With r2SCAN+SOC, we obtain for BaCaTi2O6 (space group Fm-3m) (+1.5% biaxial strain in the (111) plane) an energy relative to the unstrained cell of 6.480 meV/atom and a mean in-plane stress, positive in tension of 5.594 GPa.
With PBE0, we obtain for CuSe2O5 (space group C2/c) (remark: not the ground state) a net moment of 0.1 μB/atom.